First-principles data

Compound, Space group, System, Functional, Remark, Result
Fe-Co compound FeCo7, "P-6m2, #187", "(11-20) slab, 6.1 Å film", HISS, -, computed band gap 0.00 eV
Zn6TeS5, P31m, -, DFT (LDA), doubtful: it includes the strain energy of another functional's geometry, formation energy -0.73 eV per atom
scandium nickel boride (Sc2Ni6B), "Fm-3m, #225", "(111) slab, 13.0 Å film", DFT-r2SCAN, -, work function 4.44 eV
CaMg2S3, Immm, "(010) surface, 13.5 Å film", HISS, -, computed band gap 4.70 eV